DFT results

Formula	Space group	Case	Method	Remark	Result
β-silicon carbide	-	O$_{C}$-V$_{Si}$ pair, 3C polytype, charge 0, spin 1, about C3v symmetry, nucleus: C with 3 Si at 1.83 Å, with the most spin, mean of 3 alike	PBEsol on HSE06 geometries	-	isotropic ¹³C hyperfine coupling constant 55.7 MHz; dipolar part of the ¹³C hyperfine interaction, (A∥ − A$_{iso}$)/2 20.4 MHz; net spin within the atom's Voronoi cell 0.483 electrons
4-atom aluminum nucleus on the clean MgO(100) surface	-	lowest-energy geometry found, no chemical reaction with the support	PBEsol	the same calculation in r2SCAN+rVV10 missed its lab check	cluster binding energy per atom vs. separated adatoms on the surface (positive = bound) 1.28 eV; reaction energy for cluster(N) → cluster(N−1) + isolated adatom, all adsorbed 2.37 eV; energy per metal atom referenced to the bulk phase of the metal 1.12 eV; binding energy per atom relative to free atoms (positive = bound) 2.69 eV; energy to split into supported clusters of 2 and 2 atoms 2.36 eV
hydrogenated amorphous carbon (a-C:H) with 36% H (modelled as C96H54)	-	reaction C=C + H2O → C(OH)-CH of one molecule with one C=C bond, mean over 3 typical bonds	rev-vdW-DF2 on r2SCAN+rVV10 geometries	barely checked against measurements; the glass is a bond-switching model; probably about 0.2 eV too low, to judge by coupled cluster on molecules	TS energy (relative to the isolated molecule and bare glass) 2.53 eV; activation energy relative to the molecule's lowest-energy state next to the bond 2.35 eV
α-tellurium dioxide	P4$_1$2$_1$2	Al$_{i}$	DD-RSH-CAM	this charge state isn't settled	d$_{NN}$(Al–O) at q = +3 1.72 angstrom; d$_{NN}$(Al–O) at q = +1 1.71 angstrom
zinc-blende gallium arsenide	-	Ti$_{i}$	r2SCAN	-	net atomic charge of Ti from Bader analysis, defect charge state +2 1.27 e; net atomic charge of Ti from Bader analysis, defect charge state +1 1.10 e
titanium disilicide	Fddd	Fe substituting for Ti at the (001) stacking fault, 1/4[110] translation, with b the shortest axis and c the longest	r2SCAN	not checked against measurements	E$_{seg}$ at the site nearest the fault plane, negative for binding -0.082 eV; ΔE$_{seg}$ (most favorable site near the fault, negative = segregation favored) -0.106 eV
tetragonal (P42/nmc) ZrO2 with Gd on 6.25% of the cation sites and compensating vacancies on 1.56% of the O sites	-	clamped to the polar phase's (001) plane at 0% biaxial strain, in its own lowest orientation, one quasi-random Zr30Gd2O63 cell	r2SCAN+rVV10	-	cell volume per cation 34.23 Å^3; mean in-plane stress (tensile positive) 2.1 GPa
dissociative electron attachment to gas-phase WO$_2$I yielding WO$_2$⁻ + I	-	-	r2SCAN-D4//ωB97X-D3(BJ)	not checked against measurements; includes a large, rough spin-orbit shift	thermochemical reaction threshold ΔE(0 K) 1.47 eV
second intermediate in the aqueous cleavage of the Si-N bond of Si(NH2)3-NHCH3 (a cluster model of SiCN) by acid hydrolysis with H3O⁺	-	3 further explicit waters, etchant at 1 mol/L, associative path; at this point: adduct	B3LYP-D4/C-PCM	-	Si–N distance to the leaving group 1.984 angstrom; Si–O bond distance (new bond) 1.660 angstrom; entering group–reaction centre–leaving group bond angle 87 degrees
gas-phase dissociative electron attachment e⁻ + TaF5(SMe2) → TaF4(SMe2) + F⁻	-	-	B2GP-PLYP-D3(BJ)//ωB97X-D3(BJ)	not checked against measurements	thermochemical reaction threshold ΔE(0 K) 2.91 eV
α-cristobalite SiO2(101) with 4.9 single silanols per nm²	-	O atom (in C3H8AlO2; bonded to C and Al; accepting an H bond from O) of the adsorbed product of the step O-AlMe(OiPr)* + H2O → O-Al(OH)(OiPr)* + CH4 (earlier: AlMe2(OiPr) monomer binds at O-H and loses Me as CH4), coverage 0.61 per nm²	HSE06 ΔSCF on r2SCAN+rVV10 geometries	not checked against measurements; the product may have lower forms	ΔE$_B$(O 1s) relative to gas-phase Al(CH3)2(OiPr) (O bonded to C and Al) 0.07 eV
interstitial O$_2$ molecule in a-InGaO with In:Ga = 1:5	-	q = 0, molecular O$_2$ (S = 1), no metal–O bonds	r2SCAN	a learned potential made the glass	bond length d(O-O) 1.207 angstrom; harmonic wavenumber of the highest localised defect vibration (host immobilised) 1578 cm⁻¹; Bader charge averaged over those O atoms -0.04 e
InGaZnO4	P2/m	Cr on Ga's site, Ga and Zn ordered in rows, charge +2, spin 1/2, about Cs symmetry, nucleus: O with 1 Cr at 1.80 Å and 3 In at 2.26 to 2.40 Å, 1.8 Å from the atom with the most spin	r2SCAN on HSE06 geometries	-	eQV_zz/h at the ¹⁷O nucleus -2.74 MHz; net spin within the atom's Voronoi cell 0.027 electrons
silicon-I	-	S$_{Si}$-N$_{i}$ pair, net spin moment: 0 μB for charge +1, 1 μB for charge 0	HSE06	depends on the cell's size; from an extrapolated curve; such barriers missed their lab check, and real ones can be far lower	ΔE$_b$ for electron capture, q = +1 (classical, from potential energy curves along the configuration coordinate) 0.00 eV
gas-phase dissociative electron attachment e⁻ + SiMe3(acac) → SiMe3⁻ + acac	-	acac: acetylacetonato	PBE0-D3(BJ)//ωB97X-D3(BJ)	not checked against measurements	thermochemical reaction threshold ΔE(0 K) 3.30 eV
wurtzite AlN with Y on 16.7% of the cation sites	-	(0001) film at -1% biaxial strain, one quasi-random Al40Y8N48 cell	PBEsol	not checked against measurements	v$_L$ along c at constant D 9.10 km s⁻¹
amorphous Ga2O3	-	O atom (bonded to 4 Ga; 2.79 Å from the defect) at an O vacancy holding two H (charge 0; as two H on metals; the missing O was bonded to 3 Ga; nearest metals Ga at 1.6 Å, Ga at 1.8 Å, Ga at 2.7 Å, Ga at 2.8 Å and Ga at 3.4 Å)	r2SCAN	such values missed their lab check; a learned potential made the glass	¹⁷O QCC (C_Q) 2.43 MHz; η$_Q$ 0.46
zirconium diboride	P6/mmm	vacancy-assisted Al migration, on the Zr sublattice, in a pair with one Zr vacancy	optB86b-vdW on r2SCAN geometries	not checked against measurements; activation energies built on it missed their lab check	barrier to migration parallel to the (001) plane 4.91 eV; upper-bound activation energy for migration in three dimensions 8.25 eV; E$_{saddle}$,max (solute hops) − E$_{min}$ (solute–vacancy pair) 1.00 eV
initially bare bixbyite In2O3(111), after adsorbing 5.1 HF per nm²	-	1.78 nm² cell	r2SCAN+rVV10	a rebuilt layer, which a real surface needn't reach	back-bond scission count per cell 6
the gas-phase reaction Sn(iPr)4 → SnH(iPr)3 + propene	-	-	PBE0-D3(BJ)	-	absolute wavenumber of the transition state's imaginary normal mode 841 cm⁻¹; breaking C-H bond length in the transition state 1.802 angstrom; breaking Sn-C bond length in the transition state 2.473 angstrom; r‡(Sn···H), forming 1.981 angstrom
the aqueous cleavage of the Si-O bond of Si(OH)3-OSiH3 (a cluster model of SiO2) by HCl	-	3 further explicit waters, etchant at 1 mol/L, its parts already together, associative path	r2SCAN-D4/SMD//B3LYP-D4	this method missed its lab check; a structure keeps a stray imaginary mode	Gibbs free energy change for forming the intermediate adduct from the separated reactants at 25 °C 79.8 kJ/mol
single gas-phase pair of neutral Ar and Pd atoms	-	lowest-energy state found, zero impact parameter, as a function of c.m. collision energy	scalar-relativistic Hartree-Fock	not checked against measurements	r$_{min}$ at 1 eV 2.199 angstrom; r$_{min}$ at 3 eV 1.898 angstrom; r$_{min}$ at 10 eV 1.600 angstrom; r$_{min}$ at 30 eV 1.330 angstrom; r$_{min}$ at 100 eV 1.036 angstrom; r$_{min}$ at 300 eV 0.806 angstrom
amorphous HfO2 with 6.7 OH per nm²	-	reaction O-[C3H9Si]* + Hf(NMe2)4 → O-Hf(NMe2)3* + [C3H9Si]NMe2 (Hf(NMe2)4 = tetrakis(dimethylamido)hafnium) at a full inhibitor layer of (dimethylamino)trimethylsilane (bound by SiMe3(NMe2) + H* → SiC3H9* + C2H7N; 2.5 per nm²), 1.19 nm² cell	optB88-vdW//r2SCAN+rVV10	not checked against measurements; one patch of a glass that a learned potential made; other bonds change too	reaction energy from the separated reactants to the adsorbed products -0.44 eV; overall reaction energy, separated reactants to separated products -0.21 eV
HfBe$_2$	P6/mmm	-	r2SCAN+SOC	not checked against measurements; the lattice has imaginary phonons at 295 K in one or more functionals	total Fermi surface area, summed over both spins 33.6 Å⁻²; average carrier speed at the Fermi level 5.60 ×10⁵ m/s; DOS at E$_F$ 0.499 states/(eV atom)
a-Al$_2$O$_3$ with an OH site density of 7.2 sites/nm²	-	reaction Ru(tmm)(CO)3 → Ru(tmm)(CO)2* + CO (Ru(tmm)(CO)3 = tricarbonyl(trimethylenemethane)ruthenium) at a full inhibitor layer of acetic acid (bound by AcOH + OH* → C2H3O2* + H2O; 5.4 per nm²), slab cell with a surface area of 1.11 nm²	rev-vdW-DF2//r2SCAN+rVV10	not checked against measurements; a higher saddle may lie on the way; a surface atom is drawn up, over an unknown barrier; an unconfirmed saddle; one patch of a glass that a learned potential made; the reference layer relaxed to a lower form; the slab has a lower form	apparent barrier (transition state vs. separated reactants) 2.62 eV; transition-state energy relative to the adsorbed state 3.05 eV; change in transition-state energy on inhibition, inhibited minus uninhibited, most favourable site on each surface 1.75 eV
SF4 adsorbed on bare NiAl(110)	-	coverage 1.08 per nm², intact	rev-vdW-DF2	the same calculation in r2SCAN+rVV10 missed its lab check; at best metastable, as a reacted form is lower in r2SCAN+rVV10	adsorption energy, negative when adsorption is favourable -0.29 eV
gaseous Mo(CO)3(NH3)⁻	-	doublet, anion of: amminetricarbonylmolybdenum	ωB97X-D3(BJ)	-	minimum center–ligand bond length r(Mo–C) 1.896 angstrom; maximum centre-to-ligand Mo–C distance 1.936 angstrom; Mo–N distance 2.322 angstrom; smallest angle subtended at molybdenum by two bonded carbon atoms 83 degrees; widest angle at molybdenum between two Mo–C bonds 86 degrees; smallest C–Mo–N bond angle 100 degrees
the aqueous cleavage of the In-O bond of [In(OH)3-OSi(OH)3]⁻ (a cluster model of a silicate of In) by HF with H3O⁺	-	3 further explicit waters, etchant at 1 mol/L, its parts already together, a path on which the metal first binds the new group	ωB97M-V/SMD//B3LYP-D4	this method missed its lab check; includes the metal's uptake of water; the metal may hold too few waters; forms with a further bridge, which can be much lower, were left out	electronic energy of the entrance-channel complex relative to the separated-reactant asymptote -178.1 kJ/mol; E$_{el}$(TS1, In-F formation) − E$_{el}$(separated reactants) -161.9 kJ/mol; electronic energy of the first intermediate (bond intact, new non-water ligand on the metal) relative to the separated reactants -198.7 kJ/mol; relative electronic energy of TS2 (2 H transfers, separated reactants as zero) -154.1 kJ/mol; electronic energy of the second reaction intermediate referenced to the free reactants (before bond cleavage, metal bearing a new non-water ligand) -173.8 kJ/mol; electronic energy of TS3 (In-O bond cleavage) relative to the separated reactants -158.0 kJ/mol
gas-phase dissociation SiH(vinyl) → SiH + C2H3	-	-	B2GP-PLYP-D3(BJ)//ωB97X-D3(BJ)	not checked against measurements	BDE(0 K) 3.59 eV
reaction Al(CH$_3$)$_3$* + CuI* → Al(CH$_3$)$_3$I* + Cu* on the Al-terminated θ-CuAl$_2$(001) surface	-	-	rev-vdW-DF2	this method missed its lab check; only an estimate, as no saddle converged; further bonds break past the saddle	E$_{TS}$ − E$_{IS}$, with the reactants adsorbed separately as the initial state 0.69 eV
gas-phase dissociative electron attachment e⁻ + SiEt(NMe2)3 → SiEt(NMe2)2 + NMe2⁻	-	-	B2GP-PLYP-D3(BJ)//ωB97X-D3(BJ)	not checked against measurements	thermochemical reaction threshold ΔE(0 K) 3.68 eV
second intermediate in the aqueous cleavage of the Si-O bond of SiF3-OH by OH⁻	-	3 further explicit waters, etchant at 1 mol/L, associative path; at this point: adduct	ωB97M-V/SMD//B3LYP-D4	-	Wiberg bond index of the Si–O bond to the leaving group 0.57; IAO partial charge of the central Si 1.94 e; q$_{IAO}$(leaving O) -0.90 e